crystal  space group  system  method  remark  result
SrLa<sub>5</sub>Te<sub>8</sub>  I-4  -  r²SCAN+rVV10  -  elongation of the equilibrium crystal shape 1; equilibrium morphology flatness 1.01; area-weighted mean surface energy from the Wulff construction 0.66 J/m2; energy of formation for a particle 5 nanometres in size -1.733 eV/atom; Wulff crystal sphericity 0.97; {001} Wulff area fraction 4.5 %
MgZn<sub>3</sub>O<sub>4</sub>  Cm  gap: HSE06, wavelength: 589, thickness: 500  r²SCAN with independent particles and HSE06's gap, where absorption reaches 1 per μm  -  absorption onset (α = 1 μm⁻¹) 3.13 eV
Na<sub>6</sub>U<sub>2</sub>Mo<sub>4</sub>O<sub>21</sub>  P-1  -  r2SCAN meta-GGA  -  bulk modulus B 42 GPa
(010)-oriented Ni<sub>2</sub>Mn<sub>3</sub>O<sub>8</sub> surface  C2/m  -  r²SCAN+U+rVV10  -  ionization potential (semilocal DFT) 5.80 eV; semi-local DFT electron affinity (EA) 3.96 eV
bismuth oxytelluride  I4/mmm  interstitial lithium atom  a hydrogen-like model (on r²SCAN's band mass)  a hydrogen-like estimate  donor level below the CBM 0.00 eV; ionisation energy of the defect's deepest level with respect to the closer band edge 0.00 eV
HfWO<sub>4</sub>  Cmmm  -  r²SCAN+rVV10  the magnetic order is undecided  largest local moment 0.92 Bohr magnetons; saturation magnetization 0.00 T; abs(P(E<sub>F</sub>)) 0.00 %; energetic preference for ferromagnetism over the lowest-lying alternative ordering -3 meV per magnetic atom
MnCoGe  P6<sub>3</sub>mc  -  r2SCAN meta-GGA  -  heat of formation -0.18 eV/atom
Mg2Sn3O8  P63mc  (10-10) surface  r2SCAN meta-GGA  -  specific surface energy 1.46 J/m2